crystal & symmetry & case & functional & average DOS within approximately ±0.2 eV of the Fermi level [states/eV per atom] & E$_{strained}$ − E$_{unstrained}$ [meV per atom] & average in-plane stress (tensile positive) [GPa] \\
\hline
NaSrTa2O6 & Cmmm & +2% biaxial strain in the (001) plane, other dimensions held & LAK & 0.188 & 9.644 & 6.711 \\